At the DFT (r2SCAN) level, the vacancy neighboring the vacancy (Va_Si–Va_Si) in diamond cubic Si (ground-state structure at each charge state q) (remark: the spin is unsure) shows a relaxation volume (charge -1, Fermi level at the valence band top) of -25.4 Å³, a relaxation volume (charge -1, Fermi level at the conduction band bottom) of -22.6 Å³, a slope of the formation energy with tensile biaxial strain in the (001) plane (charge -1, Fermi level at the valence band top, minimum over orientations) of 153 meV/%, a slope of the formation energy with tensile biaxial strain in the (001) plane (charge -1, Fermi level at the valence band top, maximum over orientations) of 278 meV/%, a slope of the formation energy with tensile strain under uniaxial stress along [110] (charge -1, Fermi level at the valence band top, minimum over orientations) of 38 meV/% and a slope of the formation energy with tensile strain under uniaxial stress along [110] (charge -1, Fermi level at the valence band top, maximum over orientations) of 223 meV/%.